First-principles data

[PBE] Mo₂WTaP₄ (Cm), -2% biaxial strain in the (100) plane: density of states N(E) averaged over approximately E_F ± 0.2 eV = 0.472 states/eV per atom, strain energy = 18.72 meV/atom, mean in-plane stress (negative in compression) = -10.38 GPa